YFeCu (Imma), +1% biaxial strain in the (001) plane by DFT-PBE => total magnetic moment per atom 0.4 Bohr magnetons per atom
CoMn (Pm3̄m), (111) plane strained biaxially by +3% by DFT-PBEsol => total magnetic moment per atom 2.0 Bohr magnetons per atom
MnCr2O4 (I41md), -1.5% biaxial strain in the (100) plane by HSEsol => total magnetic moment per atom 0.0 Bohr magnetons per atom; vs experimental value: unstrained MnCr2O4 (Fd-3m): saturation moment per atom 0.176 μB
CaMnAsBr (Pmm2) by DFT-r2SCAN (remark: not the ground state) => total magnetic moment per atom 1.2 Bohr magnetons per atom